Calculated properties

Crystal & Space group & Case & measured & Theory & Result \\
\hline
tetragonal indium(III) phosphide(100) & P4$_{2}$/mnm & t$_{film}$ = 14.3 Å & InP (F-43m): electron affinity 4.3 eV ((100) face, cleaned and annealed surface, UV photoemission) & HSE12s & electron affinity (EA) 3.92 eV \\
monoclinic Co$_{2}$GeMg$_{2}$ & C2/m & arsenic at the germanium position, 1 out of 6 & - & DFT-PBEsol & lattice constant a 8.318 angstrom; b-axis lattice constant 8.317 angstrom; c-axis lattice parameter 4.194 angstrom; average nearest-neighbor distance at the 4-coordinate dopant site 2.250 angstrom; per-atom volume change ΔV/V$_{0}$ -0.019 % \\
tetragonal CoPTa$_{4}$ & I422 & carbon at the phosphorus position, 1 out of 4 & - & DFT-r2SCAN & electronic density of states near the Fermi level (within about 0.4 eV) 0.630 states/eV per atom \\
orthorhombic AgScSeSrTe$_{2}$ & Cmcm & - & - & PET-OMAD-S+D3(BJ) (machine-learned potential) & lowest optical phonon frequency at Γ (imaginary shown as negative) 46.76 cm^-1 \\
tetragonal PtSb$_{5}$Ti$_{10}$ & I422 & neutral titanium-on-antimony antisite defect (next to 2 Pt and 8 Ti), supercell size: 32 atoms, reference: pure elements & - & MACE-MPA-0 (machine-learned potential) & defect formation enthalpy ΔH$_{f}$ 1.10 eV \\
HfSi2O6 & C2/c & - & - & DFT-PBEsol & formation enthalpy -3.06 eV atom⁻¹ \\
rhombohedral I$_{6}$Na$_{2}$Tc & R$\bar{3}$ & tellurium at the iodine position, 1 out of 24 & - & DFT (LDA) & electronic density of states near the Fermi level (within about 0.4 eV) 0.748 states/eV per atom \\
trigonal NO$_{2}$Ti$_{6}$(11$\bar{2}$0) & P$\bar{3}$1m & t$_{film}$ = 7.7 Å & - & DFT-r2SCAN & surface formation energy 2.78 J m⁻² \\